a-C:H network whose H atomic fraction is 36% (represented by C₉₆H₅₄), one CH4 molecule, one amorphous cell, at the diffusion path's bottleneck, nearest atom 1.8 Å from its center in the gas-free matrix, minimum penetrant–matrix distance H–H 1.66 Å by r2SCAN+rVV10 (remark: not checked against measurements; the glass is a bond-switching model; a lower path may be missing) => E_a for permeation (highest transition state on the easiest route through the glass vs. the free gas) 1.84 eV, overall diffusion barrier along the optimal minimum-energy path (MEP) through the glass, referenced to the lowest-energy site 2.15 eV, ZPE correction to the activation energy of permeation 0.17 eV
antiparallel-stacked bilayer ZrSe₂ (AbC CbA), -2% equibiaxial strain, bottom-up stacking notation, uppercase anions by HSE06-D3(BJ) on r2SCAN+rVV10 geometries (remark: not checked against measurements; sensitive to the layer spacing, which this method didn't relax) => stacking energy with respect to AbC AcB 114.74 meV per unit cell
the aqueous reaction H2O + Si(OH)3(OSi(OH)3) → Si(OH)4 + Si(OH)4, undissociated molecules at 1 mol/L in pure water, no explicit solvent by ωB97M-V/C-PCM//B3LYP-D4 (remark: checked against only a few measurements) => free-energy change ΔG from reactants to products at 25 °C 1.0 kJ mol⁻¹
wurtzite-structure GaN with 33.3% of its cation sites occupied by In, (0001) film, equibiaxial strain -1%, one SQS realization, cell contents Ga₃₂In₁₆N₄₈ by r2SCAN+rVV10 (remark: not checked against measurements) => stiffened longitudinal acoustic velocity along c 7.33 km s⁻¹
three-Ga-backed N dangling-bond trap near the Al₂SiO₅-on-GaN(0001) interface, 1.1 Å into the GaN from interface 2, the N face, (000-1), of GaN against Al2SiO5, total charge 0, reaction: among the atoms of N• + H2, a step that breaks N-H and forms N-H by HSE06 (remark: one path at one site in one model; the dangling bond's spin starts on another atom; not checked against measurements) => energy of reaction (final minus initial state) 0.00 eV
Mo-doped antipolar o-HfO₂ (Pbca) with 12.5% Mo and 6.25% compensating vacancies, both as fractions of the cation sites, fully relaxed, single Hf₂₆Mo₄O₆₄ SQS by HSE06 on r2SCAN+rVV10 geometries (remark: not checked against measurements) => highest occupied electronic level measured from that of the polar Pca2_1 structure, with energies lined up at the anions -0.02 eV, conduction-band offset relative to the polar Pca21 phase (anion-aligned) -0.61 eV
clean m-HfO₂(1̄11), F atom (bonded to 2 Hf of the surface) of reacted F2 (split into 2 × F (on Hf)), areal coverage of 0.76 per square nanometer by HSE06 ΔSCF on r2SCAN+rVV10 geometries (remark: its lab check passed, but had no case like this; other products may be lower) => F 1s binding energy (referenced to the vacuum level of the adsorbate-free surface, calibrated to one measured line) 689.80 eV
amorphous multicomponent oxide with In, Ga and Zn cations in a mole ratio of 2:3:1, O atom (bonded to 1 In, 2 Ga and 1 Zn; to 1 In and 3 Ga without the defect; 2.59 Å from the defect) at an O vacancy holding one H (charge -1; as H on metal; the missing O was bonded to 1 In, 2 Ga and 1 Zn; nearest metals Zn at 1.5 Å, Ga at 1.8 Å, Ga at 2.1 Å, Zn at 2.6 Å and In at 3.6 Å) by r²SCAN (remark: not checked against measurements; a learned potential made the glass; metals trap two of the electrons, and in HSE06 such forms are almost never as stable as charge +1; without the cell's charged background, about 0.2 eV higher per unit of positive charge; with the core hole its sign may differ) => initial-state O 1s core-level shift (CLS) from the mean O binding energy in the defect-free film -0.32 eV, initial-state O 1s core-level binding energy shift relative to the same atom in the defect-free structure -0.06 eV
bare ruthenium(0001), reaction Ti(NMe2)4 → Ti(NMe2)3* + NMe2* (Ti(NMe2)4 = tetrakis(dimethylamido)titanium) at a full inhibitor layer of acetylacetone (enol) (bound by Hacac → C5H7O2* + ½ H2; 2.5 per nm²), surface cell area 1.57 nm² by rev-vdW-DF2//r2SCAN+rVV10 (remark: not checked against measurements; from a constrained structure, not a true saddle; the inhibitors move aside, over an unknown barrier) => energy of the transition state with respect to the separated reactants 1.69 eV, ΔE‡ (from the adsorbed state) 2.48 eV, E_TS(inhibited) − E_TS(uninhibited), each at its best site 4.00 eV
NiSi₂ (nickel disilicide) (Fm3̄m, No. 225), freestanding (111) thin film (t = 1.86 nm), atomic layers: 18, termination: Si on Ni (both surfaces), as-cut outer layer spacing: 0.78 Å, temperature: 300 K, current direction: [101̄], projection: atomic spheres by r²SCAN => layer-resolved ballistic conductance fraction (layer 1 from the top, Si plane) 5.2 %, layer-resolved ballistic conductance fraction (layer 2 from the top, Ni plane) 12.1 %, layer-resolved ballistic conductance fraction (layer 3 from the top, Si plane) 2.0 %, layer-resolved ballistic conductance fraction (layer 4 from the top, Si plane) 2.3 %, layer-resolved ballistic conductance fraction (layer 5 from the top, Ni plane) 9.1 %, layer-resolved ballistic conductance fraction (layer 6 from the top, Si plane) 2.9 %
amorphous Al₂O₃ with 7.2×10¹⁴ OH/cm², reaction O-[C4H12NSi]* + MoOCl4 → O-MoCl4(O[C4H12NSi])* at a full inhibitor layer of bis(dimethylamino)dimethylsilane (bound by SiMe2(NMe2)2 + H* → SiC4H12N* + C2H7N; 1.8 per nm²), surface cell area 1.11 nm² by r2SCAN+rVV10 (remark: not checked against measurements; from a constrained structure, not a true saddle; one patch of a glass that a learned potential made; the slab has a lower form) => energy of the transition state with respect to the separated reactants 0.76 eV, ΔE‡ (from the adsorbed state) 1.50 eV
non-crystalline Si₃N₄ with 4.3 surface NH₂ and 4.3 surface NH per square nanometer, (ethylcyclopentadienyl)(pyrrolyl)ruthenium adsorbed on a full inhibitor layer of acetylacetone (enol) (bound by Hacac + NH2* → C5H7O2* + NH3; 3.4 per nm²), at a gas pressure of 10 Pa, in a 1.16 nm² simulation cell by transition-state theory on rev-vdW-DF2//r2SCAN+rVV10 (remark: not checked against measurements; one patch of a glass that a learned potential made; the slab has a lower form; with estimated vibrations) => log₁₀ of the equilibrium fractional surface coverage of the undissociated molecule at 250 °C, reactions excluded -8.7
dipolar dissociation (DD) channel e⁻ + SiH₃ → H⁻ + [SiH₂]⁺ + e⁻ (gas phase) by B2GP-PLYP-D3(BJ)//ωB97X-D3(BJ) (remark: not checked against measurements) => thermochemical threshold at 0 K 11.34 eV
gas-phase ion-pair formation e⁻ + AlH2(NMe2) → AlH2⁺ + NMe2⁻ + e⁻ by B2GP-PLYP-D3(BJ)//ωB97X-D3(BJ) (remark: not checked against measurements) => thermochemical threshold at 0 K 10.68 eV
clean RuAl(110), C atom (bonded to 3 H and Al; one of 2 alike) of intact adsorbed AlHMe2, areal coverage of 1.00 per square nanometer by r2SCAN on r2SCAN+rVV10 geometries (remark: partly dissociated, with a bond stretched by over 18%; at best metastable, as a reacted form is lower) => Bader atomic charge q(C) in the electronic ground state -0.73 e, Bader charge of C with the core hole (hole charge included) -1.35 e, number of electrons gained by the adsorbate on core-hole formation from Bader analysis, which overestimates the charge transfer 0.36
Al₃Ti (titanium trialuminide) (I4/mmm, No. 139), Al-site Cl, Al on 2b sites, Al3Ti prototype (D0_22) by RPBE (remark: not checked against measurements) => E_f − E_f,min for Cl sites, Al-rich limit bounded by zero native defect formation energy 0.54 eV, E_f − E_f,min for Cl sites, Ti-rich limit bounded by zero native defect formation energy 0.00 eV, ΔE_f relative to the most stable Cl site (midpoint chemical potentials) 0.00 eV